First-principles data

| Compound | Case | Theory | Remark | Result |
|---|---|---|---|---|
| HCl-modified (2.8 nm⁻²) reconstructed a-SiO2 surface with free OH | recoil ejection of H2O from the surface, H2O with no covalent bonds to the surface and its O 0.83 Å below the highest atom, kicked as a whole along the outward normal with 1.018 eV, 1.45 nm² cell, 0 K, single trajectory | r²SCAN molecular dynamics | may be off, as the trajectory didn't conserve energy well; a learned potential made the glass | change in potential energy ΔU at t = 133.3 fs 0.66 eV; change in potential energy ΔU at t = 158.8 fs 0.73 eV |
| surface obtained by adding 17.8 F atoms per nm² to bare Al(110) | recoil ejection of F from the surface, outermost F atom with 2 F-Al bonds to the surface, 10.02 eV recoil along the outward surface normal, 0.90 nm² cell, 0 K, single trajectory | r²SCAN molecular dynamics | the fragment may still share charge with the slab where its flight was stopped | change in potential energy ΔU at t = 5.48 fs 1.47 eV; change in potential energy ΔU at t = 11.65 fs 3.66 eV; change in potential energy ΔU at t = 17.64 fs 5.07 eV; change in potential energy ΔU at t = 26.08 fs 6.22 eV; change in potential energy ΔU at t = 36.04 fs 6.96 eV; change in potential energy ΔU at t = 45.6 fs 7.28 eV |
| bare monoclinic HfO2(-111) | one impact of a neutral 25 eV Xe atom, incident along the normal, on a line that passes 0.80 Å from O 1.2 Å below the top and 1.59 Å from Hf 1.2 Å below the top, slab at 0 K, depths below the host's highest atom, negative above it | r²SCAN molecular dynamics | one trajectory, not a mean | change in potential energy ΔU at t = 1.3 fs -0.05 eV; change in potential energy ΔU at t = 11.6 fs -0.08 eV; change in potential energy ΔU at t = 22.3 fs 0.01 eV; change in potential energy ΔU at t = 33 fs 0.86 eV; change in potential energy ΔU at t = 43.9 fs 4.21 eV; change in potential energy ΔU at t = 58 fs 11.48 eV |
| reconstructed β-Si3N4(0001) without any termination | one impact of a neutral 25 eV Ne atom, along the normal, targeting a point 0.1 Å from the highest Si, on a line 0.10 Å from Si 0.6 Å below the top and 1.66 Å from N at the top, slab at 0 K, depths under the host's highest atom (negative = above) | r²SCAN molecular dynamics | one trajectory, not a mean | change in potential energy ΔU at t = 35.7 fs 11.62 eV; change in potential energy ΔU at t = 45.1 fs 13.84 eV; change in potential energy ΔU at t = 54.4 fs 13.88 eV; change in potential energy ΔU at t = 94.8 fs 8.77 eV; change in potential energy ΔU at t = 176.5 fs 6.95 eV |
| clean TiN(100) surface after addition of 8.4 H/nm² | recoil ejection of NH3 from the surface, individual trajectory after a 1.492 eV surface-normal kick toward the vacuum on NH3 as a whole, linked to the slab by 1 N–Ti bond, its N located 0.65 Å below the uppermost atom, 0.71 nm² cell at 0 K | r²SCAN molecular dynamics | may be off, as the trajectory didn't conserve energy well | change in potential energy ΔU at t = 13.3 fs 0.43 eV; change in potential energy ΔU at t = 29.8 fs 0.89 eV; change in potential energy ΔU at t = 52.3 fs 1.15 eV; change in potential energy ΔU at t = 79.3 fs 1.24 eV; change in potential energy ΔU at t = 112.3 fs 1.32 eV |
| p(2×2) asymmetric-dimer model of clean Si(100) | one impact of a neutral 25 eV H atom, target at 0 K, bombarded at normal incidence, line of incidence 1.79 Å from Si in the surface plane and 0.84 Å from Si 1.4 Å beneath it, depth zero at the highest host atom, negative on the vacuum side | r²SCAN molecular dynamics | the pseudopotentials make the closest collision's repulsion too low; one trajectory, not a mean | change in potential energy ΔU at t = 5.6 fs 4.46 eV; change in potential energy ΔU at t = 6.6 fs -0.28 eV; change in potential energy ΔU at t = 19.1 fs -0.35 eV; change in potential energy ΔU at t = 32.2 fs 1.53 eV; change in potential energy ΔU at t = 35.6 fs 20.61 eV; change in potential energy ΔU at t = 45.7 fs 5.61 eV |